Simulation summary

Bi8Ni8O23 (#31), temperature: 300
functional: Boltzmann equation in PET-OMat, on a structure that the potential relaxed and DFT didn't
mean lattice thermal conductivity at 300 K by the Boltzmann equation in a learned potential: 2.47 W/(m K)
lattice thermal conductivity in its best direction at 300 K by the Boltzmann equation in a learned potential: 2.83 W/(m K)
lattice thermal conductivity in its worst direction at 300 K by the Boltzmann equation in a learned potential: 2.13 W/(m K)
ratio of the best direction's lattice thermal conductivity to the worst's at 300 K by the Boltzmann equation in a learned potential: 1.33
mean lattice thermal conductivity with one isotope of each element at 300 K by the Boltzmann equation in a learned potential: 2.47 W/(m K)
mean width of the phonons, as a share of their frequency, at 300 K by the Boltzmann equation in a learned potential: 2.13 %